DFT results

compound & space group & system & method & remark & result \\
\hline
RhCl3 + O2 + H2 thermal ALD of Rh on an Rh(111) substrate, reactants dosed in the order listed & - & doses: 10 Pa for 2 s then 100 Pa for 10 s then 100 Pa for 10 s, with 5 s purges & a mean-field microkinetic model on optB88-vdW//rev-vdW-DF2 (worse than guessing on published processes) & this model missed its lab check; self-limited growth & net areal density of Rh atoms added per cycle at 200 °C 1.5 atoms/nm² \\
cubic boron arsenide & - & ruthenium at an interstitial site (Ru_i) & DD-RSH-CAM & - & Ru–B nearest-neighbour bond length for charge +1 1.97 Å; Ru–B nearest-neighbour bond length for charge 0 2.14 Å; Ru–B nearest-neighbour bond length for charge -1 2.13 Å \\
α-Ga2O3 & R-3c & Ni on Ga's site & DD-RSH-CAM & a further charge may be stable; this method missed its lab check & lowest thermodynamically stable charge state -1 e \\
adsorbed CH3C(CH)NCCHN on Co/Si-terminated CoSi(100) & - & - & RPBE//rev-vdW-DF2 & the same calculation in rev-vdW-DF2 missed its lab check & formation energy E_f with respect to gaseous CH4, NH3 and H2 8.73 eV \\
MoOCl* on Si-terminated t-MoSi2(112) & - & - & RPBE//rev-vdW-DF2 & the same calculation in rev-vdW-DF2 missed its lab check on binding energies & ΔG_ads (harmonic approximation, 200 °C, 10 Pa) -3.09 eV; ΔG_ads (harmonic approximation, 300 °C, 10 Pa) -2.79 eV; ΔG_ads (harmonic approximation, 400 °C, 10 Pa) -2.50 eV \\
Ti(CH3CH(CH2)CH3)F3* dissociation to TiF3* and CH3CH(CH2)CH3* on Al-terminated Al3Ti(110) & - & - & r2SCAN+rVV10//rev-vdW-DF2 & the same calculation in rev-vdW-DF2 missed its lab check; the saddle has no imaginary mode on a rigid slab; the program warned about an electronic state & activation barrier relative to the adsorbed reactant 0.86 eV \\
diamond (carbon) & - & oxygen at a substitutional site (OC), charge -1, 1 unpaired electron & r2SCAN + T-matrix & not checked against measurements; leaves out scattering by the defect's spin or reorientation; rough, as its spin state depends on the k-points & ν_res for phonon scattering 9.6 THz \\
tetragonal BaTiO3(001) thin film (space group P4mm) with platinum (001) top and bottom electrodes shorted together & - & 17 cation planes thick, ending in TiO2, at -2% biaxial strain, fcc Pt strained to fit the film, abrupt single-domain model & RPBE on r2SCAN+rVV10 geometries & not checked against measurements; sensitive to the k-mesh; carriers spilled into the film in r2SCAN+rVV10, so barriers and fields reflect a pinned band edge, not the interface & electric field in the film perpendicular to the interfaces (positive in the polarisation direction) -2.1 MV/cm \\